NiAl(110) (clean surface), F atom (in C4F4; bonded to C; F-C 1.37 Å; one of 2 alike) of reacted hexafluorobutadiene (split into 2 × F (on Al) and C4F4 (on Al and Ni)), coverage 1.08 per nm² | r²SCAN ΔSCF on r²SCAN+rVV10 geometries (remark: not checked against measurements; other products may be lower) | F 1s binding energy shift relative to F bonded to C in gas-phase C₄F₆ (1.31 Å from its heavy neighbor), with the adsorbate-free surface's work function added -4.35 eV | initial-state part of the F 1s shift (relative to F bonded to C in gaseous C4F6, 1.31 Å from its heavy neighbour, after adding the adsorbate-free surface's work function) -1.38 eV | final-state (screening) part of the F 1s shift (relative to F bonded to C in gaseous C4F6, 1.31 Å from its heavy neighbour, after adding the adsorbate-free surface's work function) -2.97 eV
H–Si(100)(2×1) with one Si–H bond per dimer atom, F atom (in C5H6F3O2; bonded to C; one of 3 alike) of reacted trifluoroacetylacetone (enol) (turned into C5H6F3O2 (with H from the slab, on Si)), coverage 0.85 per nm² | PBEsol ΔSCF on r²SCAN+rVV10 geometries (remark: not checked against measurements; other products may be lower) | core-level F 1s binding-energy shift (relative to F bonded to C in gaseous Htfac) -1.73 eV
α-cristobalite SiO2(101) with 4.9 single silanols per nm², F atom (bonded to Sn; one of 2 alike) of intact adsorbed SnF4, coverage 0.61 per nm² | r²SCAN ΔSCF on r²SCAN+rVV10 geometries (remark: not checked against measurements) | ΔBE(F 1s) vs. F bonded to Sn in SnF₄(g) -2.17 eV | F 1s initial-state shift vs. Sn-bound F in SnF₄(g) -1.53 eV | final-state component ΔE_final of the F 1s shift from F bonded to Sn in SnF₄ gas -0.64 eV
HfO₂ (amorphous, 6.7 surface OH per nm²), F atom (bonded to Hf of the surface; accepting an H bond from O) of reacted F2 (split into 2 × F (on Hf)), coverage 0.84 per nm² | PBEsol ΔSCF on r²SCAN+rVV10 geometries (remark: not checked against measurements; one small patch, and a learned potential made the glass; other products may be lower) | F 1s binding energy minus that of F bonded to F in gaseous F₂ -7.57 eV
bare Mo(110), F atom (in F4Mo; bonded to Mo) of reacted MoF6 (split into F4Mo (on Mo) and 2 × F (on Mo)), coverage 0.89 per nm² | PBEsol ΔSCF on r²SCAN+rVV10 geometries (remark: not checked against measurements; other products may be lower) | F 1s binding energy shift relative to F bonded to Mo in gas-phase MoF₆ (work function of the adsorbate-free surface added) -4.44 eV
bare Rh(111) slab, F atom (in F5Mo; bonded to Mo, and to Rh of the surface; F-Mo 1.94 Å, F-surface Rh 2.27 Å; one of 2 alike) of the adsorbed product of the step MoF6 → MoF5* + F*, coverage 1.01 per nm² | r²SCAN ΔSCF on r²SCAN+rVV10 geometries (remark: not checked against measurements; the product may have lower forms) | F 1s binding energy shift relative to F bonded to Mo in gas-phase MoF₆ (work function of the adsorbate-free surface added) -4.23 eV | initial-state component of the F 1s binding energy shift with respect to F bound to Mo in gaseous MoF₆, vacuum-referenced by adding the adsorbate-free surface's work function -1.41 eV | F 1s final-state shift (screening part only) vs. Mo-bonded F in MoF₆(g), after adding the adsorbate-free surface work function -2.82 eV
bare Ru(0001) slab, F atom (in F4W; bonded to W, and to Ru of the surface; one of 2 alike) of the adsorbed product of the step WF5* → WF4* + F* (earlier: WF6 dissociates at its bond to F), coverage 0.99 per nm² | PBEsol ΔSCF on r²SCAN+rVV10 geometries (remark: not checked against measurements; the product may have lower forms) | F 1s binding energy shift relative to F bonded to W in gas-phase WF₆ (work function of the adsorbate-free surface added) -3.49 eV
bare Cu(111), F atom (bonded to Al) of intact adsorbed AlF3, coverage 1.14 per nm² | RPBE ΔSCF on r²SCAN+rVV10 geometries (remark: not checked against measurements) | F 1s binding energy shift relative to F bonded to Al in gas-phase AlF₃ (work function of the adsorbate-free surface added) -4.15 eV
bare W(110), F atom (in F5W; bonded to W, and to W of the surface; one of 4 alike) of the adsorbed product of the step WF6 → WF5* + F*, coverage 0.88 per nm² | r²SCAN ΔSCF on r²SCAN+rVV10 geometries (remark: not checked against measurements; the product may have lower forms) | F 1s binding energy shift relative to F bonded to W in gas-phase WF₆ (work function of the adsorbate-free surface added) -4.00 eV | initial-state component of the F 1s binding energy shift with respect to F bound to W in gaseous WF₆, vacuum-referenced by adding the adsorbate-free surface's work function -0.87 eV | F 1s final-state shift (screening part only) vs. W-bonded F in WF₆(g), after adding the adsorbate-free surface work function -3.13 eV
AlN(0001) with three NH₂ and one NH₃ per four outermost Al atoms, one on each, F atom (in HF, which has no bond to the surface; bonded to H; donating an H bond to F) of reacted F2 (split into HF (with H from the slab, with no bond to the surface) and F (on Al)), coverage 1.00 per nm² | HSE06 ΔSCF on r²SCAN+rVV10 geometries (remark: not checked against measurements; the slab has an unscreened polarization field; other products may be lower) | F 1s binding energy minus that of F bonded to F in gaseous F₂ -6.09 eV
clean (0001)-oriented α-Al₂O₃ surface, F atom (in F4Mo; bonded to Mo; one of 3 alike) of reacted MoF6 (split into F4Mo (on Al and O) and 2 × F (on Al)), coverage 0.73 per nm² | r²SCAN ΔSCF on r²SCAN+rVV10 geometries (remark: not checked against measurements; other products may be lower; less sure, as electrons probably drifted into a level that the hole pulls down) | ΔBE(F 1s) vs. F bonded to Mo in MoF₆(g) -3.08 eV | final-state component ΔE_final of the F 1s shift from F bonded to Mo in MoF₆ gas -1.73 eV
cubic calcium difluoride, interstitial hydrogen complexed with a vacant calcium site, charge -1, atom: F with 3 Ca at 2.25 Å, 2.6 Å from the defect | PBEsol ΔSCF on r²SCAN geometries (remark: such values missed their lab check, which had only other elements) | F 1s binding energy shift with respect to the pristine bulk -1.20 eV
TiN(111) covered by 2/3 ML O + 1/3 ML OH, both on the N sites that continue the bulk lattice, F atom (in HF, which has no bond to the surface; bonded to H; donating an H bond to O) of reacted ClF3 (split into Cl (on Ti), 2 × F (on Ti) and HF (with H from the slab, with no bond to the surface)), coverage 1.08 per nm² | RPBE ΔSCF on r²SCAN+rVV10 geometries (remark: not checked against measurements; an idealized termination; other products may be lower) | F 1s CLS w.r.t. site-averaged Cl-bound F in ClF₃(g) (adsorbate-free surface WF added) -4.06 eV
diamond-cubic Ge in Fd-3m, interstitial F next to interstitial F, at the measured lattice, charge 0, atom: F with 2 Ge at 1.94 to 2.15 Å and 1 F at 2.31 Å, part of the defect | PBEsol ΔSCF on r²SCAN geometries (remark: such values missed their lab check, which had only other elements; one k-point can split like atoms by about 0.3 eV) | F 1s XPS chemical shift vs. interstitial F (q = -1) 2.06 eV
β-Si3N4(0001) with 6.0 NH2 and 6.0 NH per nm², F atom (bonded to Hf; one of 2 alike) of intact adsorbed HfF4, coverage 0.67 per nm² | PBEsol ΔSCF on r²SCAN+rVV10 geometries (remark: not checked against measurements) | ΔBE(F 1s) vs. F bonded to Hf in HfF₄(g) -3.01 eV
RuAl(110) (clean surface), F atom (in F3S; bonded to S; one of 3 alike) of reacted SF6 (split into F3S (on Ru), 2 × F (on Al and Ru) and F (on Al)), coverage 1.00 per nm² | RPBE ΔSCF on r²SCAN+rVV10 geometries (remark: not checked against measurements; other products may be lower) | F 1s binding energy shift relative to F bonded to S in gas-phase SF₆ (work function of the adsorbate-free surface added) -4.15 eV
clean (001)-oriented C54 TiSi₂ surface, F atom (bonded to C; F-C 1.35 Å; one of 2 alike) of intact adsorbed hexafluorobutadiene, coverage 0.64 per nm² | RPBE ΔSCF on r²SCAN+rVV10 geometries (remark: not checked against measurements; the thin slab distorts; the surface is metastable, as it has a lower form; at best metastable, as a reacted form is lower) | F 1s binding energy shift relative to F bonded to C in gas-phase C₄F₆ (1.31 Å from its heavy neighbor), with the adsorbate-free surface's work function added -3.80 eV
indium gallium zinc oxide (InGaZnO₄) in P2/m, interstitial fluorine complexed with a tungsten substitutional on indium, Ga and Zn ordered in rows, charge +2, on the In site with 6 O at 2.17 to 2.23 Å, atom: F with 2 In at 2.18 to 2.23 Å, 2 Zn at 2.18 to 2.65 Å and 6 O at 2.24 to 2.62 Å, part of the defect | r²SCAN ΔSCF (remark: such values missed their lab check, which had only other elements) | F 1s core-level binding energy shift relative to substitutional F on the O site in charge state +1 -1.22 eV | initial-state F 1s binding-energy shift with respect to the F_O defect with charge +1 -1.19 eV | final-state component of the F 1s CLS (vs. F_O with q = +1) -0.03 eV
adsorbate-free CoSi₂(111) cut to expose an intact Si-Co-Si sandwich layer, F atom (in F5W; bonded to W, and to Si of the surface; one of 2 alike) of reacted WF6 (split into F5W (on Co and Si) and F (on Si)), coverage 0.91 per nm² | r²SCAN ΔSCF on r²SCAN+rVV10 geometries (remark: not checked against measurements; other products may be lower) | F 1s binding energy shift relative to F bonded to W in gas-phase WF₆ (work function of the adsorbate-free surface added) -2.67 eV | initial-state component of the F 1s binding energy shift with respect to F bound to W in gaseous WF₆, vacuum-referenced by adding the adsorbate-free surface's work function -0.23 eV | F 1s final-state shift (screening part only) vs. W-bonded F in WF₆(g), after adding the adsorbate-free surface work function -2.44 eV
ordered Hf₀.₅Zr₀.₅O₂ in Pc, silicon substitutional on hafnium complexed with a fluorine substitutional on oxygen, polar orthorhombic phase, Hf and Zr in alternate (001) planes, charge -1, on the O site with 2 Hf at 2.13 to 2.25 Å and 2 Zr at 2.13 to 2.26 Å, atom: F with 1 Hf at 2.10 Å, 2 Zr at 2.17 to 2.35 Å and 3 O at 2.43 to 2.51 Å, part of the defect | r²SCAN ΔSCF (remark: such values missed their lab check, which had only other elements) | F 1s core-level binding energy shift relative to substitutional F on the O site in charge state +1 -0.83 eV | initial-state F 1s binding-energy shift with respect to the F_O defect with charge +1 -0.70 eV | final-state component of the F 1s CLS (vs. F_O with q = +1) -0.13 eV
gallium mononitride (GaN), phosphorus substitutional on nitrogen complexed with a fluorine substitutional on nitrogen, charge +2, atom: F with 4 Ga at 2.17 to 2.24 Å, part of the defect | PBEsol ΔSCF on r²SCAN geometries (remark: such values missed their lab check, which had only other elements) | F 1s core-level binding energy shift relative to substitutional F on the N site in charge state +2 -0.11 eV
bare Ir(111) slab, F atom (bonded to Ir of the surface; one of 2 alike) of reacted F2 (split into 2 × F (on Ir)), coverage 0.98 per nm² | r²SCAN ΔSCF on r²SCAN+rVV10 geometries (remark: not checked against measurements; other products may be lower) | F 1s XPS chemical shift referenced to F bonded to F in gas-phase F₂, with the work function of the surface without adsorbate added -9.46 eV | F 1s XPS shift, initial-state part (ref. F bonded to F in F₂ gas, Φ of adsorbate-free surface added) -4.17 eV | core-hole relaxation part of the work-function-corrected ΔEB(F 1s) w.r.t. F bound to a neighbouring F in gas-phase F₂ (adsorbate-free surface's φ added) -5.29 eV
sinoite (disilicon dinitride oxide), vacant nitrogen site complexed with a fluorine substitutional on oxygen, charge -2, atom: F with 1 Si at 1.71 Å, part of the defect | r²SCAN ΔSCF (remark: such values missed their lab check, which had only other elements) | F 1s core-level binding energy shift relative to substitutional F on the O site in charge state +1 -6.03 eV | initial-state F 1s binding-energy shift with respect to the F_O defect with charge +1 -5.65 eV | final-state component of the F 1s CLS (vs. F_O with q = +1) -0.38 eV
(1̄11)-oriented monoclinic ZrO₂ after surface hydroxylation (4.5 × 10¹⁴ OH/cm² in bridging sites), F atom (bonded to Zr of the surface; accepting an H bond from O; one of 2 alike) of reacted ClF3 (split into ClF (on O) and 2 × F (on Zr)), coverage 0.75 per nm² | PBEsol ΔSCF on r²SCAN+rVV10 geometries (remark: not checked against measurements; other products may be lower) | F 1s CLS w.r.t. site-averaged Cl-bound F in ClF₃(g) -4.55 eV